According to MACE-MPA-0 (machine-learned potential), ScGa3O6 [R3] has a Hill shear modulus of 68.99 GPa, a Hill-averaged Young's modulus of 177.9 GPa, a highest Γ-point phonon frequency of the simulation cell of 634.8 cm-1, an energy of mixing ΔE_mix (reference states: Sc2O3 and Ga2O3, both in space group R-3) of 42.67 meV per atom, a ν_VRH of 0.289 and a longitudinal acoustic velocity (polycrystalline average) of 6.582 km s⁻¹.
According to DFT-PBEsol, monoclinic In2Ga4N3As3 [Cm, No. 8] has a Hill shear modulus of 35.64 GPa, a Hill-averaged Young's modulus of 92.68 GPa and a ν_VRH of 0.300.